Computed values

Cu1 Ti1 Zn2 (space group P4/mmm); r2SCAN; real dielectric function ε1(633 nm) -0.80; imaginary permittivity ε″ at 633 nm 15
Ag1 Ga2 Mn1 (space group P4/mmm); r2SCAN; magnetization M 0.00 μB/atom